## orthorhombic K2LiSb (Cmcm)
DFT-HSE06 results
calculated widest band gap in the vicinity of the Fermi level: 1.369 eV
calculated electronic gap between occupied and empty levels: 1.369 eV

## rhombohedral Zr5P2S4 (R-3m)
rVV10 results
density of electronic states g(E) within roughly 0.4 eV on either side of the Fermi level: 0.391 states/eV per atom